| Formula | Space group | Case | Theory | Remark | Isotropic ²⁹Si hyperfine parameter A_iso [MHz] | Axial spin-dipolar term b of the ²⁹Si A-tensor (A∥ = a_iso + 2b) [MHz] |
|---|---|---|---|---|---|---|
| 4H-SiC | P6₃mc | F_C-P_C associate, 4H polytype, charge +1, spin 1/2, on the quasi-cubic site of C and the quasi-cubic site of C, about C1 symmetry, nucleus: Si with 3 C at 1.86 to 1.88 Å, with the most spin | DD-PBE0 on HSE06 geometries | the isotropic part lacks core polarization | -357 | -53.0 |
| Si | - | Zn_Si-Crᵢ associate, charge 0, spin 2, about Cs symmetry, nucleus: Si with 3 Si at 2.34 to 2.38 Å, 1 Zn at 2.43 Å and 1 Cr at 2.70 Å, 2.7 Å from the atom with the most spin | PBEsol on HSE06 geometries | the isotropic part lacks core polarization | 2.15 | -2.62 |